DFT results

Ca3MgAl6O12 in No. 160 by r2SCAN meta-GGA => rigidity modulus 32 GPa, E-modulus 81 GPa
Na2BaO in No. 129 by r2SCAN meta-GGA => rigidity modulus 11 GPa, E-modulus 26 GPa
YBiTe in No. 139 by r2SCAN+rVV10 => rigidity modulus 36 GPa, E-modulus 91 GPa
CuAlSi2P4 in I-4 by r2SCAN meta-GGA => rigidity modulus 62 GPa, E-modulus 156 GPa
MgHg2CdSe4 in I-42m by r2SCAN+rVV10 => rigidity modulus 14 GPa, E-modulus 38 GPa
TiMoSi4 in No. 66 by DFT (PBEsol) => rigidity modulus 133 GPa, E-modulus 322 GPa
PdP2 in No. 205 by r2SCAN meta-GGA => rigidity modulus 99 GPa, E-modulus 244 GPa
ordered CdSe1.5S0.5 in No. 4 by r2SCAN+rVV10 => rigidity modulus 23 GPa, E-modulus 62 GPa
fluorite-type CoSi2 by r2SCAN meta-GGA => rigidity modulus 80 GPa, E-modulus 211 GPa; vs lab value: Young's modulus 160 GPa
wurtzite AlAs by r2SCAN meta-GGA => rigidity modulus 44 GPa, E-modulus 110 GPa; vs lab value: AlAs (F-43m): shear modulus 42.4 GPa, Young's modulus 116 GPa
Zr3N2 in No. 62 by r2SCAN meta-GGA => rigidity modulus 102 GPa, E-modulus 260 GPa
OF2 in No. 44 by r2SCAN+rVV10 => rigidity modulus 4 GPa, E-modulus 10 GPa